Simulation summary

r2SCAN run on cubic potassium platinum fluoride (K₃PtF) (space group Pm3̄m) finished: net magnetic moment μ = 0.00 μ_B/atom
r²SCAN+rVV10 run on chalcopyrite AgGaSe₂ finished: E_f = -0.52 eV per atom; vs experiment: formation enthalpy = -239.4 kJ/mol (298 K, EMF)
r2SCAN run on monoclinic Y-Rh-Sn compound Y₄RhSn₄ (space group C2/m), v_Sn⁰ center finished: net magnetic moment of the vacancy supercell relative to the pristine supercell = 0.43 Bohr magnetons
HSE06 run on tetragonal potassium lanthanum gallium selenide (KLa₂GaSe₅) (space group I4/mcm) finished: mean atomic volume = 27.8 Å3/atom
r2SCAN run on triclinic K₅Mo₄O₁₆Sb (space group P1), treated as non-magnetic finished: mean atomic volume = 19.4 Å3/atom
r2SCAN run on monoclinic AsCu₃MoSe₃ (space group Cm) finished: mass density = 5.78 g/cc, E_hull (compound itself excluded from the hull) = 87 meV/atom, E_coh = 3.73 eV per atom
r²SCAN+rVV10 run on Ac3GeTe2 (space group I4/mmm), (001) surface finished: vacuum work function = 2.89 eV
HSE06 run on rhombohedral Ba₅I₂O₉Ru₂ (space group R3̄m) finished: computed smallest direct gap = 2.60 eV
PBEsol run on orthorhombic B₂Nb₂Si (space group Pmmn) finished: shear modulus = 194 GPa, tensile modulus = 462 GPa
r²SCAN+rVV10 run on Na2HgF4 (space group Fd-3m) finished: mass density = 5.21 g/cc, E_hull (compound itself excluded from the hull) = 59 meV/atom, E_coh = 3.29 eV per atom
PBE0 run on monoclinic strontium aluminum hafnium oxide (Sr₁₆AlHf₇O₃₂) (space group Pm) (remark: the magnetic order is undecided) finished: net magnetic moment μ = 0.02 μ_B/atom
r2SCAN run on triclinic cesium titanium sulfide (Cs₃TiS₃) (space group P1̄) finished: compression modulus = 18 GPa
r2SCAN run on monoclinic zirconium vanadium carbide (Zr₂V₂C₃) (space group C2/m) finished: E_f = -0.81 eV per atom
r2SCAN run on tetragonal HfSeSi₄Zr₂ (space group I4̄m2) finished: mean atomic volume = 17.5 Å3/atom
a hydrogen-like model (on r²SCAN+rVV10's band mass) run on tetragonal copper gallium aluminum telluride (Cu₄Ga₃AlTe₈) (space group P4̄), v_Cu center (remark: a hydrogen-like estimate) finished: acceptor ionization energy ΔEA from the valence band edge = 0.03 eV, deepest defect transition level, from the nearer of the VBM and CBM = 0.03 eV
HSE06+D3 run on LuAl2Te2S2 (space group R-3m) finished: E_f = -1.16 eV per atom
r2SCAN run on cubic strontium beryllium germanide (Sr₄Be₄Ge₁₉) (space group I4̄3m), (310) surface plane (remark: may be polar) finished: surface energy = 1.01 J m-2
HSE06 run on cubic lanthanum gallium oxide (La₃Ga₅O₁₂) (space group Ia3̄d) finished: computed smallest direct gap = 4.77 eV, computed band gap with SOC = 4.76 eV
HSE06 run on galena (PbS) (space group Fm-3m) finished: computed smallest direct gap = 0.80 eV; vs experiment: smallest direct gap = 0.41 eV (rocksalt, 300 K)
r2SCAN run on cubic Nb-Ru-Sn compound Nb₄Ru₅Sn₄ (space group P4̄3m) finished: net magnetic moment μ = 0.00 μ_B/atom
r2SCAN run on monoclinic bismuth aluminum nitride (BiAl₄₀N₃₉) (space group Cm) finished: compression modulus = 200 GPa
HSE06 run on MoGaAl (space group Amm2) finished: computed band gap Eg = 0.00 eV
r2SCAN run on hexagonal C₂PPbS₂Ta₄ (space group P6̄m2) finished: mean atomic volume = 16.4 Å3/atom
r2SCAN run on trigonal MoN₅Si₂Ta (space group P3m1) finished: mass density = 6.93 g/cc, E_hull (compound itself excluded from the hull) = 66 meV/atom, E_coh = 6.30 eV per atom, total DOS at the Fermi energy = 0.05 per eV per atom
r2SCAN run on Nd2Ge2O7 (space group Fd-3m), (411) surface finished: surface energy = 1.51 J m-2
r2SCAN run on monoclinic copper aluminum telluride (Cu₄Al₃Te₇) (space group C2) finished: net magnetic moment μ = 0.00 μ_B/atom
r²SCANh run on triclinic Ca₂₃O₄₈PaW₇Y (space group P1̄) finished: E_f = -3.11 eV per atom
r2SCAN run on antiperovskite CNi₃Zn (111) surface, treated as non-magnetic finished: vacuum work function = 5.24 eV
HSE06 run on orthorhombic S₂Sc₂Te (space group Fddd) finished: computed band gap Eg = 0.69 eV
r2SCAN run on tetragonal Mn-Ni-Al compound Mn₂Ni₅Al (space group P4/mmm) finished: E_f = -0.33 eV per atom
the study of a defect (r²SCAN+rVV10, against HSE06's band edges, with one trapped carrier's self-interaction removed) run on triclinic Cl₃PtS₄SbSn (space group P1̄), Ga_Sn center finished: E_form (mid-gap Fermi level, growth conditions favoring the defect) = 0.71 eV
r²SCAN+rVV10 run on cubic indium tin telluride (In₄SnTe₄) (space group I4̄3m) finished: net magnetic moment μ = 0.00 μ_B/atom